r2SCAN meta-GGA predicts that an interstitial H atom in YScNi in #189 has an E_b of one added H atom of 0.87 eV, a relaxation volume of one H interstitial of 1.3 Å3 and a difference in total cell magnetic moment (with minus without one interstitial H atom) of 0.00 Bohr magnetons.